Li2LaLuTe4 (space group P2/m) by PET-MAD-S 1.6 (machine-learned potential) → compression modulus 34 GPa